Computed values

tetragonal Pt2Ru [I4/mmm, No. 139] / HISS / density of states within about 0.2 eV of the Fermi level 0.806 states/eV per atom / mean Fermi velocity 6.237 10⁵ m/s
Mn2PtGe [P4/mmm] / GGA-PBEsol / density of states within about 0.4 eV of the Fermi level 0.695 states/eV per atom / spin polarisation near the Fermi level -13.81 % / largest spin moment on one atom 2.527 μB
hexagonal Au2Cu [P-62m, No. 189], (10-10) slab, 19.5 Å slab / HSE / density of states within about 0.2 eV of the Fermi level 0.227 states/eV per atom
rhombohedral Al9Ni2Pt3Ti [R3, No. 146] / LAK / theoretical band gap 0.00 eV
monoclinic AuCsI4O12 [C2, No. 5], point defect V_I[0] (site 2 of 2), 36 atoms per supercell / DFT-LDA / net spin moment of the cell 1 μB / largest spin moment on one atom 0.324 μB
LaMg8, slab model of the (110) surface, approximately 14 Å thick, {100} in cubic notation, with cadmium replacing the outermost magnesium / HSE03+SOC / density of states within about 0.2 eV of the Fermi level 0.467 states/eV per atom
orthorhombic I3In2Na [Immm, No. 71], (001) slab, 7.2 Å slab / GW (G0W0 from PBEsol) / theoretical band gap 3.26 eV
chalcopyrite zinc tin diarsenide, point defect In_Zn, site fraction 1/8 / r²SCAN (remark: doubtful) / substitution energy 0.69 eV
monoclinic Mo2Ni3Pt4 [C2/m, No. 12] / GGA-PBEsol / density of states within about 0.4 eV of the Fermi level 0.713 states/eV per atom
monoclinic Ba2Bi2O2Te3 [C2/m, No. 12], (010) slab, 6.5 Å slab / GGA-PBEsol / work function 4.10 eV
hexagonal Hf2Mo3Si [P6_3/mmc, No. 194], point defect V_Mo[0], 36-site supercell, all Δμ = 0 relative to the elemental phases / r2SCAN+D3(BJ) / formation energy 2.97 eV
SrMnNiGe2 [I-4m2], neutral Ni vacancy, 25-atom cell, from the pure elements / r²SCAN / formation energy 1.33 eV
Ca2GeP2 [Cmc21], (100) surface, 7.6 Å film / GGA-PBEsol / electron affinity 2.72 eV
tetragonal Mn4TiV5 [P4/mmm, No. 123] / HSEsol / theoretical band gap 0.00 eV
NiSnO3 [R-3], (0001) surface, 9.2 Å film / WC / electron affinity 5.42 eV
monoclinic Au3CoFeNi [Pm, No. 6] / EAM (force field) (remark: doubtful: it relaxed to a cell whose proportions differ from the given one's by over 8%) / volume 14.1 Å³/atom
monoclinic BeI3Rb [C2/m, No. 12] / GGA-PBEsol / shear modulus (Hill average) 4.74 GPa / Young's modulus (Hill average) 12.14 GPa / Poisson's ratio (Hill average) 0.280 / longitudinal speed of sound in a polycrystal 1.926 km/s / transverse speed of sound in a polycrystal 1.064 km/s
orthorhombic CuRu6Ta5 [Immm, No. 71] / r2SCAN+D3(BJ)+SOC (remark: doubtful: it includes the strain energy of another functional's geometry) / formation energy -0.38 eV/atom
LiLa2O3H [Immm], (010) surface, 3.7 Å film / GGA-PBEsol / surface energy 0.86 J/m2
Ag4Cu5, slab model of the (001) surface, approximately 12 Å thick, {531} in cubic notation, with aluminum replacing the outermost silver / optB88-vdW / theoretical band gap 0.00 eV
CuAl2-type CuIn2 / r²SCAN / lattice constant a 6.624 Å / lattice constant c 5.344 Å / density 8.306 g/cm³ / mean distance to the nearest neighbour 2.770 Å / mean distance from Cu to its 10 nearest neighbours 2.789 Å
trigonal ordered Mg0.125Zn0.875S0.5Se0.5 [P3m1, No. 156], point defect I_Se (site 3 of 4), 25% I-doped / HSE (remark: doubtful: the moment doesn't fit the electron count, so bands are partly filled on this k-mesh) / theoretical widest gap near the Fermi level 1.246 eV / theoretical gap between filled and empty levels 0.000 eV / net spin moment of the cell 0.774 μB / largest spin moment on one atom 0.218 μB
tetragonal BaIn2Sb [P4mm, No. 99], point defect V_Sb[0], 32-site supercell, all Δμ = 0 relative to the elemental phases / BEEF-vdW (remark: doubtful: it includes the strain energy of another functional's geometry) / formation energy 1.58 eV
ScNi2Zn [P4/mmm], (110) surface, 8.8 Å film / HSE / density of states within about 0.2 eV of the Fermi level 0.317 states/eV per atom
CoGe2La, slab model of the (001) surface, thickness: approx. 8 Å / DFT-LDA / work function 4.16 eV
Heusler Co2FeSi, point defect Mg_Fe, site fraction 1/8 / GGA-PBEsol / substitution energy -0.08 eV
monoclinic Bi2ClInS4 [C2/m, No. 12], (010) slab, 3.9 Å slab / HSE / theoretical smallest direct gap 3.300 eV
cubic AgCaH6Rh [F-43m, No. 216], point defect V_Ag[0], 72 atoms per supercell / r²SCAN / mean outward shift of the defect site's first shell of neighbours 0.006 Å / largest shift of a host atom 0.068 Å
monoclinic Mo5Ti3 [C2/m, No. 12], (010) slab, 6.7 Å slab / SevenNet-l3i5 (machine-learned potential) / surface energy 2.12 J/m2
Sb2Ga2STe3Se2 [Cm] / r2SCAN+D3(BJ) / formation energy -0.27 eV/atom
hexagonal AlCu3La2 [P6_3/mmc, No. 194] / GGA-PBEsol (remark: without LO-TO splitting) / highest zone-center phonon frequency 284 cm-1
tetragonal MoPd3 [I4/mmm, No. 139], (100) slab, 5.7 Å slab / vdW-DF3-opt2 / density of states within about 0.2 eV of the Fermi level 1.290 states/eV per atom